Simulation summary

- electron-impact ion-pair formation from gas-phase GaHI2 giving GaHI⁺ and I⁻: r2SCAN-D4//ωB97X-D3(BJ) (remark: not checked against measurements) thermochemical threshold energy at 0 K 7.30 eV
- the gas-phase dissociative ionization e⁻ + EtCOMe → CH3CHC(O)CH3 + H⁺ + 2 e⁻, parent molecule: 2-butanone: CCSD(T)//ωB97X-D3(BJ) thermochemical threshold energy at 0 K 17.48 eV
- gas-phase dissociative ionization e⁻ + BCl2(NMe3) → BCl(NMe3)⁺ + Cl + 2 e⁻: PBE0-D3(BJ)//ωB97X-D3(BJ) (remark: not checked against measurements) thermochemical threshold energy at 0 K 10.39 eV
- the gas-phase dissociative electron attachment e⁻ + acnac → CH3C(O)CHC(CH3)NCH2 + H⁻, parent molecule: the neutral radical of the 4-methylamino-3-penten-2-onato ligand: r2SCAN-D4//ωB97X-D3(BJ) (remark: not checked against measurements) thermochemical threshold energy at 0 K 1.41 eV
- gas-phase dissociative ionization e⁻ + MoCpCl(CO)3 → MoCpCl(CO)2 + CO⁺ + 2 e⁻: r2SCAN-D4//ωB97X-D3(BJ) (remark: not checked against measurements; a ground state's spin is unsure) thermochemical threshold energy at 0 K 15.22 eV
- gas-phase dissociative electron attachment e⁻ + BCl2(StBu) → BCl2 + StBu⁻: B2GP-PLYP-D3(BJ)//ωB97X-D3(BJ) (remark: not checked against measurements) thermochemical threshold energy at 0 K 2.40 eV
- gas-phase dissociative ionization e⁻ + BCl(NEt2) → BCl⁺ + NEt2 + 2 e⁻: CCSD(T)//ωB97X-D3(BJ) (remark: not checked against measurements) thermochemical threshold energy at 0 K 13.54 eV
- gas-phase dissociative ionization e⁻ + HiPr-fmd → iPr-fmd + H⁺ + 2 e⁻, parent molecule: N,N'-diisopropylformamidine: PBE0-D3(BJ)//ωB97X-D3(BJ) thermochemical threshold energy at 0 K 17.59 eV
- Cl-loss channel forming Ru(NH2)⁻ in DEA to gaseous RuCl(NH2): ωB97M-V//ωB97X-D3(BJ) (remark: not checked against measurements; a ground state's spin is unsure; spin-contaminated) thermochemical threshold energy at 0 K 3.30 eV
- gas-phase dissociative ionization e⁻ + PH2(OMe) → PH2⁺ + OCH3 + 2 e⁻: r2SCAN-D4//ωB97X-D3(BJ) (remark: not checked against measurements) thermochemical threshold energy at 0 K 13.21 eV
- process Hf(CF3)Cl3(g) + e⁻ → Hf(CF3)Cl2⁺(g, rearranged) + Cl(g) + 2e⁻: PBE0-D3(BJ)//ωB97X-D3(BJ) (remark: not checked against measurements) thermochemical threshold energy at 0 K 11.12 eV
- gas-phase dissociative ionization e⁻ + GaMe(O2CH) → Ga(O2CH)⁺ + CH3 + 2 e⁻: PBE0-D3(BJ)//ωB97X-D3(BJ) (remark: not checked against measurements) thermochemical threshold energy at 0 K 10.31 eV